Calculated properties

Compound; Symmetry; Case; Theory; Remark; Result
Sn-doped GaAs (F-43m, 3.4×10²⁰ cm⁻³, 1.56% of As sites substituted); -; periodic impurity array (q = 0), undoped r2SCAN latt. params., site sym. -43m; r²SCAN; not checked against measurements; "mean radius R1 of the first coordination shell of Sn 2.551 Å; Sn off-center displacement 0.00 Å; average nearest-neighbor distance of the replaced atom in the undoped crystal 2.454 Å"
Al3InP4; P-43m; Pt(In) center, alloy with an ordered atomic arrangement; r2SCAN with HSE06 band edges; a charge may not be stable; max. stable charge state q 2 e
4H-SiC; P63mc; C on Si's site next to O on C's site, 4H polytype, charge +1, spin 1/2, on the hexagonal site of C and the quasi-cubic site of Si, about Cs symmetry, nucleus: Si with 4 C at 1.87 to 1.93 Å, 3.04 Å from the atom with the most spin, mean of 2 alike; HSE; the isotropic part lacks core polarization; "isotropic ²⁹Si hyperfine parameter A_iso -15.7 MHz; ²⁹Si anisotropic hyperfine parameter b (with A∥ = a + 2b) -2.16 MHz"
the aqueous cleavage of the Si-C bond of Si(OSiH3)(OH)2-CH3 (a cluster model of a low-k organosilicate) by H3PO4; -; 3 further explicit waters, etchant at 1 mol/L, direct path with no adduct; ωB97M-V/C-PCM//B3LYP-D4; this method missed its lab check; "complexation free energy at 25 °C (reactant complex minus separated reactants) 12.5 kJ mol⁻¹; activation Gibbs energy ΔG‡ with respect to separated reactants for the TS forming Si-O, breaking Si-C and transferring 3 H, at 25 °C 182.8 kJ mol⁻¹; Gibbs energy ΔG of the post-reactive complex relative to the reactants at infinite separation (25 °C) -80.6 kJ mol⁻¹"
gaseous Zn(OH)(Me-amd); -; name: (N,N'-dimethylacetamidinato)(hydroxo)zinc; binary-encounter-Bethe (BEB) theory on G0W0 levels//ωB97X-D3(BJ); not checked against measurements; "total electron-impact ionization cross section Q_ion(10 eV) 0.321 Å²; total electron-impact ionization cross section Q_ion(12 eV) 1.06 Å²; total electron-impact ionization cross section Q_ion(15 eV) 2.74 Å²; total electron-impact ionization cross section Q_ion(20 eV) 6.59 Å²; total electron-impact ionization cross section Q_ion(30 eV) 12.4 Å²; total electron-impact ionization cross section Q_ion(50 eV) 17.8 Å²"
the aqueous cleavage of the Si-N bond of Si(NH2)2(OH)-N(SiH3)2 (a cluster model of silicon nitride) by two HF; -; 3 further explicit waters, etchant at 1 mol/L, its parts already together, associative path; r2SCAN-D4/SMD//B3LYP-D4; this method missed its lab check; Gibbs energy ΔG of the post-reactive complex relative to the reactants at infinite separation (25 °C) -137.8 kJ mol⁻¹
amorphous multicomponent oxide with In, Ga and Zn cations in a mole ratio of 3:2:1; -; "Zn atom (bonded to 5 O; 2.67 Å from the defect) at an O vacancy (charge 0; the missing O was bonded to 1 In, 1 Ga and 1 Zn; nearest metals In at 1.8 Å, Ga at 2.5 Å, Zn at 2.6 Å, Zn at 2.7 Å and In at 3.3 Å)"; r²SCAN; "such values missed their lab check; a learned potential made the glass; it may ionize in a larger cell"; "⁶⁷Zn quadrupolar coupling constant C_Q 28.2 MHz; quadrupolar asymmetry parameter ηQ 0.41"
amorphous multicomponent oxide with In, Ga and Zn cations in a mole ratio of 2:1:2; -; "O atom (bonded to 2 In, 1 Ga and 1 Zn; 3.22 Å from the defect) at an O vacancy with one H 2.2 Å away (charge -1; as H on metal; the missing O was bonded to 3 In and 1 Ga; the metals nearest to the vacant site are Ga at 1.6 Å, In at 2.2 Å, In at 2.5 Å, In at 2.5 Å and Ga at 3.4 Å)"; LAK on r2SCAN geometries; "such values missed their lab check; a learned potential made the glass; it may ionize in a larger cell; metals trap two of the electrons, and in HSE06 such forms are almost never as stable as charge +1"; ¹⁷O C_Q 2.86 MHz
aminated monoclinic HfO2(001) with surface densities of 3.8 bridging NH2/nm² and 3.8 bridging OH/nm²; -; "band of the bend of OH bonded to two Hf (the higher in wavenumber of 2 such; one mode per cell) at the reacting site before the step N-H* + SiMe3(NMe2) → N-SiMe3* + HNMe2, A_cell = 1.1 nm²"; GGA-PBEsol; not checked against measurements; IR intensity per cell with the field normal to the surface 0.1 km/mol
polar orthorhombic (Pca21) HfO2 with Sr on 3.12% of the cation sites and Nb on 6.25% of the cation sites; -; zero pressure, single Hf29Nb2SrO64 SQS realization, lowest switching path found with all atoms free to move independently, 32 f.u.; r²SCAN; not checked against measurements; ferroelectric switching barrier 60.7 meV per formula unit
Ga replacing Al near the interface of an amorphous Al2O3 layer on amorphous InGa3Zn2O8; -; 5.1 Å into the amorphous Al2O3 from interface 1, at a site bonded to 6 O, Fermi level at the VBM of amorphous InGa3Zn2O8, against α-Ga and fcc Al; HSE; "one site in one model; a hybrid's energy for a metal is a doubtful reference; not checked against measurements"; "defect formation energy E_f for q = +1 2.19 eV; defect formation energy E_f for q = 0 3.18 eV"
N2 adsorbed on a bare InP(110) slab; -; molecular adsorbate, areal density 0.68 nm⁻²; HSE06-D3//r2SCAN+rVV10; the same calculation in r2SCAN+rVV10 missed its lab check; adsorption energy, defined as E(adsorbate/surface) − E(surface) − E(free adsorbate) -0.23 eV
adsorbed cyclo[CCCH2CHCHCHCHCH] on θ-phase CuAl2(101) with Al/Cu termination; -; -; rev-vdW-DF2; -; "q_Bader(ads) -1.99 e; Δφ on adsorption at 1.41 nm² per adsorbate -0.22 eV; maximum harmonic vibrational wavenumber of the adsorbate 3039 1/cm"
amorphous SiO2 with a surface OH density of 4.1 nm⁻²; -; "band of the rock of CH3 bonded to N (the 3rd highest in wavenumber of 3 such; 2 modes per cell) at the reacting site before the step O-H* + (O)2Hf(C5H5)(NMe2)* → (O)3Hf(C5H5)* + HNMe2 (earlier: HfCp(NMe2)3 binds at O-H and loses NMe2 as HNMe2, then the grafted group loses NMe2 as HNMe2 to another O-H), A_cell = 1.5 nm²"; r2SCAN+rVV10; "not checked against measurements; one small patch, and a learned potential made the glass"; IR intensity per cell with the field normal to the surface 0.5 km/mol
β-Si3N4; P63/m; S on N's site, 2c (on the threefold axis) N site, charge -1, no free-carrier scattering, 1e20 defects/cm³, averaged over directions; PBEsol (partly with r2SCAN force constants) + T-matrix and Boltzmann transport; "the same calculation in r2SCAN missed its lab check on dopants that give free carriers; this method makes the pure crystal's conductivity far too high"; phonon thermal conductivity at room temperature with the defect's mass mismatch but unchanged force constants 136 W/(m·K)
MgBr2 on SnSe2, parallel, AbC CaB stacking; -; stacking written from the bottom layer up, anion sites capitalized, lattice mismatch fully accommodated by strain; rev-vdW-DF2; not checked against measurements; electrostatic potential offset between vacuum plateaus (top minus bottom) 70.6 mV
Al3Sc; Pm-3m; free-standing 1.3 nm thick (110) film, 9 atomic layers, both faces Al-terminated, with 4.2 Cl atoms/nm² adsorbed in an ordered layer on the top face, 300 K, current along [1-10]; r²SCAN; not checked against measurements; "ballistic conductance normalised to width 8.13 G₀/nm; ballistic conductance per unit cross-sectional area 0.484 ×10¹⁵ S/m²; ratio of ballistic conductance per cross-sectional area to that of the bulk 0.848; conductivity relative to bulk at the same constant relaxation time 0.508; ballistic conductance ratio G/G_clean (same crystallographic direction) 1.12"
Ru; P63/mmc; (0001) cleavage through a layer of substitutional In on Ru sites, indium sheet concentration 3.95/nm², equivalent to 1 in every 4 primitive planar cells, neutral supercell, split at an interlayer distance of 2.13 Å; r²SCAN; r2SCAN probably overstates the clean faces' magnetism; cohesive stress at a rigid separation of 2.2 Å 6.00 GPa
HfO4Zr; Pc; Al(Zr)-Y(Hf), polar orthorhombic phase, Hf and Zr in alternate (001) planes, charge -1, spin 1/2, about C1 symmetry, nucleus: Zr with 7 O at 2.03 to 2.31 Å, 4.67 Å from the atom with the most spin; r2SCAN on HSE06 geometries; "this charge is never the stable one; the isotropic part lacks core polarization; in a test radical the isotropic part was over 25% off the all-electron value"; ⁹¹Zr anisotropic hyperfine coupling constant b (A∥ = a + 2b) -0.96 MHz
pristine W(110) surface; -; reaction Ta(NMe2)5 → Ta(NMe2)4* + NMe2* (dissociative adsorption), lateral cell area of 1.13 nm²; r2SCAN+rVV10; other bonds change too; "q_Bader of the reacting W atom at the TS -0.03 e; q_Bader of the reacting Ta atom at the TS 2.11 e; q_Bader of the reacting N atom at the TS -1.18 e"
clean InAs(111)B-2×2; -; reaction Al(CH3)3(g) → Al(CH3)2* + CH3* (dissociative adsorption) at two atoms of one trimer (bare As and bare As), 1.92 nm² cell; ωB97M-V//r2SCAN+rVV10; not checked against measurements; "E_ads of the unreacted molecule (negative = bound) -0.74 eV; reaction energy relative to the separated reactants, product at the best site found -1.08 eV"
interstitially incorporated C close to where the SiO2 film meets the 4H-SiC(1-100) substrate; -; 1.0 Å into the amorphous SiO2 from interface 2, bonded to 1 C + 3 Si at charge +2, bonded to 1 C + 2 Si at charge -2, Fermi level at the VBM of 4H-SiC, against graphite; HISS; "one site in one model; includes a wider rearrangement of the stack; the defect moves or rebonds away from this site; not converged with the cell's size; not checked against measurements"; defect formation energy E_f for q = 0 1.24 eV
TS geometry for migration of atomic fluorine into the NiSi(010) surface terminated by both Ni and Si; -; lattice parameters b < a < c, 1.7 F atoms per nm², connecting the favoured on-surface site and the favoured site in the top 2.15 Å; rev-vdW-DF2; "rough, as the saddle is mainly a motion of other atoms; the saddle leads to a state with a displaced host atom"; "lower frequency of the two F modes orthogonal to the reaction coordinate in a rigid host 182 1/cm; F vib. freq. (fixed host, higher of 2 modes ⊥ to path) 352 1/cm"
monoclinic O2Zr; -; Ge(Zr)-Sc(Zr), charge 0, spin 1/2, about C1 symmetry, nucleus: O with 3 Zr at 2.11 to 2.17 Å and 1 O at 2.16 Å, 2.16 Å from the atom with the most spin; PBEsol on HSE06 geometries; a lower, rearranged state exists; "isotropic part of the ¹⁷O hyperfine tensor -47.7 MHz; uniaxial hyperfine constant b of the oxygen-17 nucleus (A∥ = a + 2b) -64.6 MHz; nuclear quadrupole coupling constant of ¹⁷O -5.44 MHz; Voronoi atomic spin population ρ 0.409 electrons"